{"compound": "PS", "space_group": "C2/c", "system": "at 2 GPa", "method": "r2SCAN", "computed smallest valence-to-conduction band gap at the same k-point [eV]": 2.108}
{"compound": "Pb4 S1 Se1 Te2", "space_group": "R-3m", "method": "B3LYP+SOC", "computed smallest valence-to-conduction band gap at the same k-point [eV]": 0.778}
{"compound": "P2 Ta1", "space_group": "C2/m", "method": "PBEsol", "remark": "without LO-TO splitting", "highest Γ-point phonon frequency [cm-1]": 450}
{"compound": "Cd2 Pb2 S1 Se3", "space_group": "R3m", "method": "r2SCAN", "electron band mass [mₑ]": 0.20}
{"compound": "NaLaYAg", "space_group": "P4mm", "method": "LDA", "computed electronic band gap [eV]": 0.00}
{"compound": "Ba1 Cd3 S4", "space_group": "P4/mmm", "system": "external pressure of 2 GPa", "method": "PBEsol+D3(BJ)", "computed electronic band gap [eV]": 0.00}
{"compound": "PtAu5", "space_group": "C2/m", "system": "at 4 GPa", "method": "PBEsol", "density of states within about 0.2 eV of the Fermi energy [states/eV per atom]": 0.352}
{"compound": "Nb5 W1", "space_group": "C2/m", "method": "PET-OMat-S (machine-learned potential)", "E_f [eV per atom]": 0.00}
{"compound": "Hf3TeSe8", "space_group": "R-3m", "method": "r2SCAN+rVV10", "ρ [g/cm^3]": 6.739, "mean nearest-neighbour distance [Å]": 2.686, "length of lattice vector a [Å]": 7.640, "length of lattice vector c [Å]": 18.93, "avg. NN distance at the Hf site (6 neighbors) [Å]": 2.681}
{"compound": "Co1 Rh2 Ti3", "space_group": "P4/mmm", "method": "r2SCAN", "remark": "doubtful", "E_f [eV per atom]": -0.68}
{"compound": "Au2 Ga2 Gd1 Sr1", "space_group": "P-3m1", "method": "MACE-MPA-0 (machine-learned potential)", "wavenumber of the lowest-lying optical phonon at the Brillouin zone centre (negative if imaginary) [cm-1]": 57.05}
{"compound": "Ga1 In1 Na2 Se4", "space_group": "I-4", "method": "PBE0-1/3", "computed electronic band gap [eV]": 3.83}
{"compound": "SnFBr", "space_group": "C2/m", "system": "at 6 GPa", "method": "HSE06", "computed smallest valence-to-conduction band gap at the same k-point [eV]": 2.812}
{"compound": "Rb2 Sc1 Se4 Y1", "space_group": "P2/m", "system": "+2.4% uniaxial strain parallel to [001]", "method": "evGW@r2SCAN", "computed electronic band gap [eV]": 3.77}
{"compound": "WSi2C3", "space_group": "P3m1", "method": "LDA", "mean atomic volume [A^3/atom]": 10.9}
{"compound": "Ca2 F6 Mg1", "space_group": "P-31m", "system": "+3% uniaxial strain parallel to [0001]", "method": "r2SCAN", "mean strain normal to the load axis [%]": -0.860}
{"compound": "Ag1 F5 Fr1", "space_group": "C2/m", "method": "r2SCAN", "mean atomic volume [A^3/atom]": 18.6}
{"compound": "SrZn2P2", "space_group": "I4/mmm", "method": "SOGGA11", "bulk modulus K [GPa]": 52}
{"compound": "Al8 Au3 Ni1", "space_group": "Pm-3m", "method": "PET-OMat-S (machine-learned potential)", "remark": "without LO-TO splitting", "highest Γ-point phonon frequency [cm-1]": 307}
{"compound": "Cr1 Nb6", "space_group": "C2/m", "method": "r2SCAN+rVV10", "mean atomic volume [A^3/atom]": 17.0}
{"compound": "In1 P1 Y2", "space_group": "R-3m", "method": "SevenNet-l3i5 (machine-learned potential)", "remark": "without LO-TO splitting", "highest Γ-point phonon frequency [cm-1]": 295}
{"compound": "P2 Sn1 Zn1", "space_group": "P-4m2", "method": "PET-OMat-S (machine-learned potential)", "mean atomic volume [A^3/atom]": 23.2}
{"compound": "In4 P3 Sb1", "space_group": "Pmm2", "method": "PET-MAD-S 1.6 (machine-learned potential)", "Debye temperature derived from elastic moduli [K]": 254.9}
{"compound": "P1 Pd1 Ti1", "space_group": "P-62m", "method": "r2SCAN", "ρ [g/cm^3]": 7.136, "mean nearest-neighbour distance [Å]": 2.431, "length of lattice vector a [Å]": 6.327, "length of lattice vector c [Å]": 3.730, "avg. NN distance at the Ti site (11 neighbors) [Å]": 2.777}
{"compound": "Ba1 Ga2 O4", "space_group": "C2", "method": "r2SCAN", "bulk modulus K [GPa]": 75}
{"compound": "Ag1 As1 Ga2 Se2", "space_group": "I-4m2", "method": "r2SCAN+SOC", "mean atomic volume [A^3/atom]": 24.2}
{"compound": "Al3 Ga2 Zr1", "space_group": "P-4m2", "method": "HSE06", "mean atomic volume [A^3/atom]": 18.2}
{"compound": "CdZn7S5Se3", "space_group": "P3m1", "method": "PET-OMat-S (machine-learned potential)", "E_f [eV per atom]": -0.74}
{"compound": "Cl1 Po1", "space_group": "C2/m", "system": "+0.75% isotropic strain within the (001) plane", "method": "HISS", "computed electronic band gap [eV]": 1.26}
{"compound": "CoPt2Ni", "space_group": "P2/m", "method": "PBEsol+DMFT", "maximum dynamically screened moment of a d shell in the paramagnetic state [Bohr magnetons]": 1.638, "largest instantaneous d-electron local moment [Bohr magnetons]": 1.901, "quasiparticle mass enhancement": 3.599}
{"compound": "TaWS3Te", "space_group": "P3m1", "system": "+2% uniaxial strain along [1-100]", "method": "r2SCAN+D3(BJ)", "wavenumber of the lowest-lying optical phonon at the Brillouin zone centre (negative if imaginary) [cm-1]": 22.62}
{"compound": "MgCd5S4Te2", "space_group": "Cm", "method": "WC", "E_f [eV per atom]": -0.64}